| formula | space group | system | method | remark | result |
|---|---|---|---|---|---|
| polar orthorhombic HfO2 | Pca21, #29 | F–C defect pair (F_O–C_O), charge 0, spin 1/2, on the O site with 3 Hf at a mean 2.10 Å and the O site with 4 Hf at a mean 2.18 Å, about C1 symmetry, nucleus: O with 3 Hf at 2.07 to 2.12 Å, 4.27 Å from the atom with the most spin | r²SCAN on HSE06 geometries | this charge is never the stable one; the electron may be partly the host's own; in a test radical the isotropic part was over 25% off the all-electron value | isotropic hyperfine interaction with the oxygen-17 nucleus -11.8 MHz; anisotropic part b of the ¹⁷O hyperfine interaction (A∥ = a_iso + 2b) -3.45 MHz |
| monoclinic ZrO2 | P21/c, #14 | Ga–F defect pair (Ga_Zr–F_O), charge -1, spin 1/2, on the O site with 3 Zr at a mean 2.09 Å, about C1 symmetry, nucleus: O with 1 Ga at 1.92 Å and 2 Zr at 2.01 to 2.11 Å, 1.92 Å from the atom with the most spin | HSE | this charge is never the stable one | isotropic hyperfine interaction with the oxygen-17 nucleus -64.1 MHz; anisotropic part b of the ¹⁷O hyperfine interaction (A∥ = a_iso + 2b) -6.89 MHz; ¹⁷O quadrupole coupling constant -1.90 MHz; η_Q 0.28; Voronoi atomic spin population ρ 0.049 electrons; l = 0 projected spin population in the atom's PAW sphere 0.007 electrons |
| θ-Al2O3 | C2/m, #12 | Ga–F defect pair (Ga_Al–F_O), charge 0, spin 1/2, on the Al site with 4 O at a mean 1.77 Å and the O site with 3 Al at a mean 1.83 Å, about Cs symmetry, nucleus: O with 2 Al at 1.74 to 1.82 Å and 1 Ga at 1.87 Å, 1.87 Å from the atom with the most spin, mean of 2 alike | HSE | this charge is never the stable one | isotropic hyperfine interaction with the oxygen-17 nucleus -105 MHz; anisotropic part b of the ¹⁷O hyperfine interaction (A∥ = a_iso + 2b) -11.3 MHz; ¹⁷O quadrupole coupling constant 4.46 MHz; η_Q 0.43; Voronoi atomic spin population ρ 0.073 electrons; l = 0 projected spin population in the atom's PAW sphere 0.011 electrons |